Calculated properties

According to BEEF-vdW, orthorhombic FeAu2In (space group Pmmm, No. 47) (+3% uniaxial strain along [100], other dimensions held) has a magnetic moment per atom of 0.00 Bohr magnetons per atom. At the rev-vdW-DF2 level, orthorhombic copper metagermanate (space group Pmma, No. 51) (+3% shear strain between [001] and [100]) shows a magnetic moment per atom of 0.19 Bohr magnetons per atom. At the hybrid DFT (HSE06) level, trigonal Fe7Ni2 (space group P-3m1, No. 164) shows a magnetic moment per atom of 2.48 Bohr magnetons per atom. At the DFT (PBEsol) level, monoclinic Ba2MnP2O8 (space group C2/m, No. 12) (+1.6% biaxial strain in the (001) plane, other dimensions held) shows a magnetic moment per atom of 0.38 Bohr magnetons per atom. At the BEEF-vdW level, trigonal Pt2Co5Ni3 (space group P3m1, No. 156) (at 10 GPa) shows a magnetic moment per atom of 1.13 Bohr magnetons per atom. At the vdW-DF-cx level, tetragonal Mn2CoZnC (space group P4/mmm, No. 123) shows a magnetic moment per atom of 0.91 Bohr magnetons per atom. According to BLYP, rhombohedral H4MnAs3NS6 (space group R3, No. 146) (+0.75% biaxial strain in the (0001) plane) has a magnetic moment per atom of 0.33 Bohr magnetons per atom. At the EV93 level, hexagonal Ni3AuCu2 (space group P6/mmm, No. 191) (remark: doubtful) shows a magnetic moment per atom of 0.20 Bohr magnetons per atom. At the DFT (PBEsol) level, CoNi3Al4 (space group P4/mmm) shows a magnetic moment per atom of 0.07 Bohr magnetons per atom. At the WC level, cubic CuCr5Se8 (space group F-43m, No. 216) (-2.4% biaxial strain in the (001) plane) shows a magnetic moment per atom of 1.07 Bohr magnetons per atom. According to hybrid DFT (HSE06), half-Heusler ErNiSb (space group F-43m, No. 216) (-1% biaxial strain in the (110) plane) has a magnetic moment per atom of 1.00 Bohr magnetons per atom. At the DFT (PBEsol) level, hexagonal Ni7Ge (space group P-6m2, No. 187) (+3.6% biaxial strain in the (0001) plane, other dimensions held) shows a magnetic moment per atom of 0.34 Bohr magnetons per atom. According to DFT (PBEsol), orthorhombic RuCoNi2 (space group Imm2, No. 44) (-0.75% uniaxial strain along [001]) has a magnetic moment per atom of 0.76 Bohr magnetons per atom. According to PBEsol+U+SOC, cubic CmSe2 (space group Fm-3m, No. 225) has a magnetic moment per atom of 2.08 Bohr magnetons per atom. At the hybrid DFT (HSE06) level, tetragonal CeRuAsO (space group P4/nmm, No. 129) shows a magnetic moment per atom of 0.24 Bohr magnetons per atom. According to DFT (r2SCAN), GdY3Cu2O8 (space group Amm2) (+1% uniaxial strain along [010]) has a magnetic moment per atom of 0.50 Bohr magnetons per atom.